Computed values

formula	symmetry	method	remark	result
Pt8Cu	I4/mmm	MS1	doubtful: it includes the strain energy of another functional's geometry	heat of formation -0.06 eV per atom
manganese titanium vanadium selenide (MnTiVSe$_4$)	P1	DFT-PBEsol	-	calculated highest occupied to lowest unoccupied eigenvalue gap 0.000 eV